DFT results

## FeMgSc2 (P4/mmm)
DFT (r2SCAN) results
remark: doubtful
mean carrier speed at the Fermi energy: 3.477 10⁵ m/s

## CoCrPt2 (P4/mmm), (001) in-plane biaxial strain of +4.5%
DFT (r2SCAN) results
remark: doubtful
mean carrier speed at the Fermi energy: 2.701 10⁵ m/s

## BaIrMgSr (R3m)
DFT-PBEsol results
remark: doubtful
mean carrier speed at the Fermi energy: 3.277 10⁵ m/s

## AuPTe (Cm), ε = +2.4% along [010], all other strain components zero
hybrid DFT (HSE06) results
remark: doubtful
mean carrier speed at the Fermi energy: 7.574 10⁵ m/s

## GaSr3 (P4/mmm)
TM results
remark: doubtful
mean carrier speed at the Fermi energy: 3.234 10⁵ m/s

## niobium subcarbide (P-3m1)
DFT (r2SCAN) results
remark: doubtful
mean carrier speed at the Fermi energy: 3.140 10⁵ m/s

## indium bismuthide (P-6m2)
WC results
mean carrier speed at the Fermi energy: 9.393 10⁵ m/s

## AgCrTi2 (P4/mmm), in the Zr2CrAg lattice
AM05 results
remark: doubtful
mean carrier speed at the Fermi energy: 2.512 10⁵ m/s